DFT results

| Compound | Case | Functional | Remark | ⁷¹Ga quadrupole coupling C_Q (eQV_zz/h) [MHz] | Asymmetry parameter of the nuclear quadrupole interaction |
|---|---|---|---|---|---|
| a-InGaZnO4 (low density, 5.24 g/cc) | Ga atom (bonded to 4 O; 3.79 Å from the defect) at an O vacancy (charge +2; the missing O was bonded to 1 In and 2 Zn; nearest metals Zn at 2.2 Å, In at 2.4 Å, Zn at 3.0 Å, Ga at 3.1 Å and Ga at 3.2 Å) | r2SCAN meta-GGA | such values missed their lab check; a learned potential made the glass | 20.6 | 0.60 |